Simulation summary

compound & case & method & a (fixed at the monolayer value) [Å] \\
\hline
5-layer stack of WS2 in AbA CaC BcB AbA BaB stacking & site order: bottom to top, uppercase = anion & r²SCAN+rVV10 & 3.173 \\